Simulation summary

NbW<sub>2</sub>Mo, (010) film, thickness t ≈ 9 Å (ordered-cell indices)
functional: r²SCAN
electron work function: 4.62 eV